DFT results

formula & space group & system & theory & remark & result \\
\hline
4H-SiC & - & Si-site vanadium complexed with C-site B, 4H polytype, charge -1, spin 1/2, on the quasi-cubic site of C and the quasi-cubic site of Si, about Cs symmetry, nucleus: C with 3 Si at 1.85 to 1.86 Å and 1 V at 1.97 Å, 1.97 Å from the atom with the most spin, mean of 2 alike & PBEsol on HSE06 geometries & a mean over unlike nuclei or directions; sensitive to the k-mesh & carbon-13 contact hyperfine coupling -12.6 MHz; dipolar part of the ¹³C hyperfine interaction, (A∥ − A$_{iso}$)/2 0.65 MHz; Voronoi spin population of the atom 0.005 electrons \\
C & Fd-3m & Al on C's site next to N on C's site, charge +1, spin 1/2, about Cs symmetry, nucleus: C with 4 C at 1.50 to 1.56 Å, 1.5 Å from the atom with the most spin, mean of 2 alike & HSE06 & probably depends on the cell's size & carbon-13 contact hyperfine coupling -6.28 MHz; dipolar part of the ¹³C hyperfine interaction, (A∥ − A$_{iso}$)/2 2.13 MHz; Voronoi spin population of the atom 0.008 electrons; s-orbital spin population in the atom's PAW sphere -0.001 electrons; site-projected net spin of p character (PAW sphere) 0.005 electrons \\
monoclinic ZrO$_2$ & - & O-site C complexed with Zr-site Al, charge 0, spin 1/2, on the O site with 3 Zr at a mean 2.09 Å, about C1 symmetry, nucleus: C with 1 O at 1.45 Å, 1 Al at 1.95 Å and 2 Zr at 2.22 to 2.78 Å, part of the defect and with the most spin & r²SCAN on HSE06 geometries & this charge is never the stable one; in a test radical the isotropic part was over 25% off the all-electron value & carbon-13 contact hyperfine coupling 151 MHz; dipolar part of the ¹³C hyperfine interaction, (A∥ − A$_{iso}$)/2 67.5 MHz \\